DFT results

| compound | system | method | remark | ΔE<sub>TS</sub> vs. DB⁰ + NH<sub>3</sub>(g) [eV] | energy of the reaction-path end point relative to the neutral dangling bond and NH<sub>3</sub> at infinite separation [eV] |
|---|---|---|---|---|---|
| a Si dangling bond (backed by three C) near the interface of nitrided SiO2 on the polar faces of 4H-SiC | 0.7 Å into the 4H-SiC from interface 1, the Si face, (0001), of 4H-SiC against nitrided SiO2, total charge 0, reaction: Si• + NH3 → Si-NH2 + H | RPBE | one path at one site in one model; the bonds that change differ from those named; not checked against measurements | 1.44 | 1.41 |